DFT results

We ran r2SCAN ΔSCF on a hydroxyl's O at interstitial H (charge +1) in amorphous mixed oxide of indium, gallium and zinc in the atomic proportions 4:2:3 (remark: a learned potential made the glass; some sites aren't minima in HSE06; some sites include a lasting rearrangement of the glass) and found that its scatter (1σ) of the core-level O 1s binding-energy shift (over 24 sites) is 0.35 eV.
We ran LAK ΔSCF on r2SCAN geometries on the O atom (of those within 4 Å) whose 1s level changes most at an O vacancy holding one H (charge -1; with two electrons trapped on metals) in amorphous InZnO_x (In/Zn = 5/1) (remark: not checked against measurements; a learned potential made the glass; most sites may ionize in a larger cell; some sites aren't minima in HSE06; most sites are probably less stable than at charge +1) and found that its scatter (1σ) of the core-level O 1s binding-energy shift (over 13 sites) is 0.32 eV.
We ran HSE06 ΔSCF on r2SCAN geometries on the O atom (of those within 4 Å) whose 1s level changes most at an O vacancy (charge +2) in InGaZnO₄ (amorphous, quench rate = 3 K/ps) (remark: not checked against measurements; a learned potential made the glass; some sites aren't minima in HSE06; some sites include a lasting rearrangement of the glass) and found that its scatter (1σ) of the core-level O 1s binding-energy shift (over 38 sites) is 0.40 eV.
We ran r2SCAN ΔSCF on a hydroxyl's O at interstitial H (charge -1; with two electrons trapped on metals) in amorphous mixed oxide of indium, gallium and zinc in the atomic proportions 1:1:4 (remark: a learned potential made the glass; most sites may ionize in a larger cell; some sites aren't minima in HSE06; some sites include a lasting rearrangement of the glass; most sites are probably less stable than at charge +1) and found that its scatter (1σ) of the core-level O 1s binding-energy shift (over 26 sites) is 0.53 eV.
When the O atom (of those within 4 Å) whose 1s level changes most at an O vacancy (charge +2) in amorphous In-Ga-Zn oxide (In:Ga:Zn = 10:1:1) is calculated with HSE06 ΔSCF on r2SCAN geometries (remark: not checked against measurements; a learned potential made the glass; some sites aren't minima in HSE06; some sites include a lasting rearrangement of the glass), the scatter (1σ) of the core-level O 1s binding-energy shift (over 33 sites) is 0.44 eV.